Within ωB97M-V/SMD//B3LYP-D4, silicon–chlorine bond cleavage by HF in aqueous media on a halogen-etched silicon surface modeled as a Si(SiH3)3–Cl cluster (without additional explicit water molecules, etchant 1 mol L⁻¹, direct path (no adduct)) (remark: this method missed its lab check) is found to have a Δ‡G at 25 °C (greatest increase from the reactants or any preceding local minimum) of 152.4 kJ/mol, a per-bond log10 TST rate (rate in s⁻¹) for 1 M etchant at T = 25 °C of -13.9 and an Eyring log(k2/M⁻¹ s⁻¹) per bond at 25 °C and infinite dilution of -13.9. Within LAK on r²SCAN geometries, an O atom (bonded to 1 In and 2 Ga; to 2 In and 2 Ga without the defect; 3.60 Å from the defect) at interstitial H (charge +1; as a hydroxyl; nearest metals Ga at 2.4 Å, Ga at 2.5 Å, Zn at 2.9 Å, In at 3.1 Å and Ga at 3.2 Å) in a-InGaZnO (In:Ga:Zn = 1:2:1) (remark: such values missed their lab check; a learned potential made the glass) is found to have a ¹⁷O QCC (C_Q) of 3.39 MHz.